First-principles data

GGA-PBEsol gives trigonal ZnHg3Mg2S6 [P3m1] an electron band mass of 0.09 m_0.
vdW-DF2 gives Hf2SnGeO8 [I-4m2] an electron band mass of 0.44 m_0.
rSCAN predicts that wurtzite boron monophosphide (strained +6.75% in shear between [1-100] and [11-20]) has an electron band mass of 0.32 m_0. Experiment gives unstrained BP (zincblende, F-43m) an electron mass of 0.67 m_e (300 K).
WC gives trigonal cadmium monosulfide [P3m1] (with the lattice vectors of HgS) an electron band mass of 0.11 m_0. When unstrained CdS (P63mc) is measured, the electron mass is 0.2 m_e (0 K).
rVV10 predicts that orthorhombic C5H6IN3O2 [P2_12_12_1] (external pressure of 2 GPa) has an electron band mass of 3.41 m_0.
GGA-PBEsol predicts that tetragonal ordered Ga0.5Al0.5P0.5Sb0.5 [P-4m2] has an electron band mass of 0.09 m_0.
r²SCAN predicts that GeS2 [P42/nmc] (at 2 GPa) has an electron band mass of 0.24 m_0.
MS1 predicts that cubic TaRb3Te4 [I-43m] ((001)-plane biaxial strain: +2.4%) has an electron band mass of 0.88 m_0.
AM05 gives rhombohedral Ag3Na3As2 [R-3m] an electron band mass of 0.14 m_0.
r²SCAN+rVV10 predicts that rhombohedral Ge2O3 [R-3] has an electron band mass of 1.20 m_0.
MS1 gives Cs2AgBr7 [I4/mmm] (on the lattice of Rb2AgBr7) an electron band mass of 0.37 m_0.
GGA-PBEsol predicts that monoclinic Bi2Sr2O2Se3 [C2/m] ((001) biaxial strain, ε∥ = +3%, ε⊥ = 0) (remark: doubtful) has an electron band mass of 0.30 m_0.